Calculations on tetragonal InAgSe$_2$ in P4$_2$/m, tetragonal (+0.5% uniaxial strain along [100]) with DFT (PBEsol) yield a CBM effective mass of 0.40 m_e.
Calculations on monoclinic Ga$_2$MgSiAs$_4$ in C2, monoclinic with hybrid DFT (HSE06) yield a ΔE vs. I$\bar{4}$2m order of 23.19 meV per atom.
With PBEsol+D3, we obtain for Mg3Cd2ZnTe6 in P-4m2 (+0.5% uniaxial strain along [001]) a computed bandgap of 1.50 eV.
With r²SCAN+D3(BJ), we obtain for rhombohedral Ti$_3$S$_2$SeTe$_3$ in R3, rhombohedral a volume per atom of 23.7 Å³/atom.